Calculated properties

Ca4PCl5 (C2/m, monoclinic)
functional: PET-OMat-S (machine-learned potential)
lowest optical phonon at the zone centre (negative if imaginary): 61.14 cm⁻¹

Hf2SnSb3 (P-4m2), +0.75% biaxial strain in the (100) plane
functional: GGA-PBEsol
theoretical band gap: 0.00 eV

MnFe2Co3 (P4/mmm, tetragonal), under biaxial strain of -1.2% in the (110) plane
functional: HSE06
theoretical band gap: 0.00 eV

wurtzite BP (P63mc, hexagonal)
functional: vdW-DF3-opt2
formation energy: -0.43 eV per atom
expt.: BP (phase not stated): formation enthalpy = -27.6 kcal/mol (298 K, crystalline, fluorine bomb calorimetry)